DFT results

| Formula | Space group | System | Method | Remark | Result |
|---|---|---|---|---|---|
| gaseous RuCp(allyl)(CO)⁺ | - | doublet, cation of: (allyl)(carbonyl)(cyclopentadienyl)ruthenium | ωB97X-D3(BJ) | - | zero-point energy 4.556 eV |
| gaseous PI | - | - | PBE0-D3(BJ) | - | distance from the central P to the ligand I atom 2.370 angstrom; central P atomic charge from intrinsic atomic orbitals -0.03 e; QTAIM charge on the central P 0.14 e |
| In-Ga-Zn oxide (amorphous, 2:3:1 metal atomic ratio) | - | O atom (bonded to 1 In, 1 Ga and 1 Zn at 1.82 to 2.13 Å), defect-free, melt-quenched sample 2 | LAK on r²SCAN geometries | such values missed their lab check; a learned potential made the glass | ¹⁷O quadrupolar coupling constant C_Q 3.73 MHz |
| bixbyite In2O3 | Ia-3 | interstitial H next to interstitial O, charge 0, spin 1/2, about C1 symmetry, nucleus: H with 1 O at 0.98 Å, part of the defect, 3.44 Å from the atom with the most spin | HSE06 | this charge is never the stable one | ¹H principal hyperfine coupling constant (smallest in magnitude) -0.65 MHz; intermediate-magnitude principal value of the ¹H hyperfine tensor -1.41 MHz; ¹H principal hyperfine coupling constant (largest in magnitude) 4.21 MHz |
| aqueous conversion of [Zn(C2H3O2)2(H2O)4] (octahedral, singlet, ligand bound by 2 carboxyl O) to [Zn(C2H3O2)2(H2O)3] (octahedral, singlet, ligand bound by 3 carboxyl O) | - | balanced by liquid water; ligand, in any protonation state: acetate | LC-ωPBE-D3(BJ)/SMD//B3LYP-D4 with no outer waters | not checked against measurements | standard Gibbs energy change at 25 °C -9.8 kJ/mol |
| amorphous Si$_3$N$_4$ with 4.3 NH$_2$ and 4.3 NH per 100 Å² of surface | - | reaction Ru(chd)(CO)3 → Ru(chd)(CO)2* + CO (Ru(chd)(CO)3 = tricarbonyl(1,3-cyclohexadiene)ruthenium) at a full inhibitor layer of acetylacetone (enol) (bound by Hacac + NH2* → C5H7O2* + NH3; 3.4 per nm²), A = 1.16 nm², P = 10 Pa | transition-state theory on r²SCAN+rVV10 | not checked against measurements; from a constrained structure, not a true saddle; its edge-sharing tetrahedra may be unusually reactive; one patch of a glass that a learned potential made; the final products' energy is unknown; the slab has a lower form; with estimated vibrations | log10 of the net rate per site in s⁻¹ at 150 °C, for this reaction in the absence of competing ones -61.1; log10 of the net rate per site in s⁻¹ at 250 °C, for this reaction in the absence of competing ones -49.6; log10 of the net rate per site in s⁻¹ at 350 °C, for this reaction in the absence of competing ones -41.7 |
| surface reaction Ta(NH$_3$)I$_3$* → TaI$_3$* + NH$_3$* on the N termination of ε-phase TaN(10-11) | - | - | RPBE//rev-vdW-DF2 | only an estimate, as no saddle converged | forward activation barrier from the adsorbed reactant 0.54 eV |
| NiCl$_2$(10-14) facet | - | reaction Ni(NH3)* + 2 Cl* → Ni vacancy + NiCl2(NH3)(g) at a top Ni atom (originally bonded to 5 Cl), 1.44 nm^2 surface supercell | r²SCAN+rVV10 | not checked against measurements | ΔE$_{des}$ of the etch product 3.38 eV |
| product complex of the gas-phase ligand exchange Sn(N(CH3)2)4 + AlH3 → SnH(N(CH3)2)3 + AlH2(N(CH3)2) | - | multiplicity: singlet | PW6B95-D3(BJ)//ωB97X-D3(BJ) | not checked against measurements | ΔH_298 with respect to the isolated reactants -243.2 kJ/mol |
| CHCHO(ads) → C$_2$H$_2$(ads) + O(ads) on the Cu(111) surface | - | - | harmonic transition-state theory on rev-vdW-DF2 | this method missed its lab check on barriers | lg(k$_{fwd}$/s⁻¹) at 200 °C -4.4; lg(k$_{fwd}$/s⁻¹) at 300 °C -1.5; lg(k$_{fwd}$/s⁻¹) at 400 °C 0.7; log10 k$_b$ (s⁻¹ per site, unit coverages) at 300 °C 3.6 |
| amorphous InGaZnO4 of low density (4.75 g/cm³) | - | Zn atom (bonded to 4 O at 1.95 to 2.01 Å), defect-free, quenched sample 6 | r2SCAN | such values missed their lab check; a learned potential made the glass | ⁶⁷Zn quadrupolar coupling constant C_Q 31.3 MHz; quadrupolar asymmetry 0.32 |
| single Ti atom on S-deficient freestanding monolayer 1H-WS$_2$, one S atom removed from the top surface | - | at the top of the penetration barrier | r²SCAN+rVV10 | - | structural deformation energy of the sheet 6.18 eV |